First-principles data

We ran PET-OMAD-S (machine-learned potential) on orthorhombic TiRu$_2$RhAl$_2$ [Cmmm] and found that its shear modulus (Hill average) is 105.4 GPa, its Young's modulus (Hill average) is 269.4 GPa, its Poisson's ratio (Hill average) is 0.277, its longitudinal speed of sound in a polycrystal is 6.395 km/s, its transverse speed of sound in a polycrystal is 3.550 km/s and its elastic Debye temperature is 494.9 K.